DFT results

| Formula | Space group | Method | Remark | Heat of formation [eV/atom] |
|---|---|---|---|---|
| AgInSn | F-43m | LAK | - | 0.10 |
| orthorhombic B2 Co3 In2 | Cmmm | MACE-MPA-0 (machine-learned potential) | - | -0.02 |
| cubic Ag1 Sn1 Zr6 | Pm3̄ | DFT-HSE06 | doubtful: it includes the strain energy of another functional's geometry | -0.20 |
| tetragonal F4 O2 Rb2 Te1 | I4/m | DFT-PBEsol | - | -2.12 |
| hexagonal Na6 S4 Sn1 | P6₃mc | DFT-PBEsol | - | -0.87 |
| Cu2CoO3 | Pmmn | DFT (LDA) | doubtful: it includes the strain energy of another functional's geometry | -0.72 |
| orthorhombic Au2 Ge1 Se3 | Cmc2₁ | DFT-r2SCAN | doubtful: it includes the strain energy of another functional's geometry | -0.15 |
| tetragonal Ge7 Pb3 | I4̄m2 | DFT-r2SCAN | - | 0.16 |
| monoclinic Ba1 Li1 Te3 Y1 | P2₁/m | DFT (LDA) | doubtful: it includes the strain energy of another functional's geometry | -1.54 |
| hexagonal Cd1 Mg1 Se3 Zn1 | P6₃mc | SCAN+rVV10 | - | -0.93 |
| AgAlS2 | R-3m | DFT-HSE06 | - | -0.86 |
| trigonal Ag1 Al5 Co1 Cu1 | P3m1 | DFT-r2SCAN | - | -0.15 |
| tetragonal P1 Ta2 | I4/mcm | vdW-DF3-opt2 | doubtful: it includes the strain energy of another functional's geometry | -0.61 |
| rhombohedral As4 Ga4 Hg1 S1 | R3m | PBEsol+D3 | doubtful: it includes the strain energy of another functional's geometry | -0.36 |
| orthorhombic Ba3 O12 Sr1 Ti4 | Amm2 | DFT-PBEsol | - | -3.19 |
| orthorhombic C4 N1 Na4 P3 | Pmm2 | DFT-HSE06 | - | 0.43 |